[MS1] MgZr3As in Pm-3m: electronic density of states near the Fermi level (within about 0.2 eV) = 0.716 states/eV per atom
[r²SCAN] B4 Ga1 P5 in R3m, -0.5% biaxial strain in the (0001) plane: electronic density of states near the Fermi level (within about 0.2 eV) = 0.077 states/eV per atom, elastic strain energy = 0.789 meV/atom, average in-plane stress (tensile positive) = -1.669 GPa
[DFT-LDA] S4 Te2 Zr3 in P3m1, at 6 GPa: electronic density of states near the Fermi level (within about 0.2 eV) = 0.286 states/eV per atom
[GGA-PBEsol] MnCoCd2 in P4/mmm: electronic density of states near the Fermi level (within about 0.2 eV) = 0.753 states/eV per atom, average electron speed at the Fermi level = 3.332 10⁵ m/s, spin polarization near the Fermi level = -55.52 %, max. atomic spin moment m_s = 3.510 Bohr magnetons, K_MCA (> 0 for an easy axis) = -0.222 MJ/m³, orbital magnetic moment μ_L of the most magnetic species = 0.012 Bohr magnetons
[DFT-LDA] ZrCo5 in F-43m: electronic density of states near the Fermi level (within about 0.2 eV) = 1.416 states/eV per atom, spin polarization near the Fermi level = -65.05 %, polycrystalline shear modulus in the Voigt-Reuss-Hill approximation = 87.19 GPa, Young's modulus E in the Hill approximation = 231.8 GPa, elastic tensor component C11 = 327.1 GPa, elastic tensor component C12 = 176.0 GPa
[DFT-LDA] ordered Au₃In₀.₅Al₀.₅ in P4/mmm, on the lattice of Pt6InAl: electronic density of states near the Fermi level (within about 0.2 eV) = 0.298 states/eV per atom
[HSE] Mn1 Ru1 Zn4 in Immm (remark: not the ground state): electronic density of states near the Fermi level (within about 0.2 eV) = 0.226 states/eV per atom, spin polarization near the Fermi level = -10.76 %, max. atomic spin moment m_s = 4.346 Bohr magnetons
[GGA-PBEsol] Al3 Mg2 Rh1 in R-3m: electronic density of states near the Fermi level (within about 0.2 eV) = 0.331 states/eV per atom, polycrystalline shear modulus in the Voigt-Reuss-Hill approximation = 61.44 GPa, Young's modulus E in the Hill approximation = 152.3 GPa, elastic tensor component C11 = 163.9 GPa, elastic tensor component C12 = 54.97 GPa, elastic tensor component C13 = 55.70 GPa